RPBE//rev-vdW-DF2 gives Si2H6(ads) → 2 SiH3(ads) on Mo(321) with 6.3 preadsorbed Br atoms per nm² (1.11 nm² cell) (remark: the layer rearranges into a higher form than its reference, and a lower one may exist; the barrier may be far too high, as the path may not begin at the reactant's lowest pose; only an estimate, as no saddle converged) a reverse activation barrier from the separately adsorbed products of 2.56 eV. RPBE ΔSCF on r2SCAN+rVV10 geometries predicts that an I atom (bonded to 3 W of the surface; one of 4 alike) of reacted SiI4 (split into Si (on W) and 4 × I (on W)) on bare (110)-oriented tungsten surface (coverage 0.88 per nm²) (remark: its lab check passed, but had no case like this; other products may be lower) has a core-level I 3d5/2 binding energy (from the Fermi level, calibrated to one measured line) of 620.17 eV.